Computed values

compound & space group & system & method & result \\
\hline
orthorhombic perovskite CaCoO$_3$ & - & neutral vacancy on the O sublattice, 4c position, (x, y, z) = (0.48, 0.25, 0.58), oxygen-rich environment & r2SCAN+U & energy of formation with atoms fixed at their unrelaxed positions 1.47 eV; Δμ$_{tot}$ 0.6 μB \\
ordered Cd$_{0.5}$Zn$_{0.5}$SiP$_2$ & I-4 & Fe substitutional on Zn & hybrid DFT (HSE06) & (+/0) donor level above the valence band 0.07 eV; (+/0) donor level below the conduction band 2.06 eV; (0/-) acceptor level above the valence band 1.77 eV; (0/-) acceptor level below the conduction band 0.36 eV \\
ordered In$_{0.5}$Al$_{0.5}$As & R3m & neutral vacancy on the In sublattice, In-rich conditions & r2SCAN+rVV10 & defect formation enthalpy ΔH$_f$ 3.6 eV \\
Mg23Al30 & R-3 & (0001) surface, ending in Mg over 3 Al & DFT (r2SCAN) & work function Φ 3.8 eV \\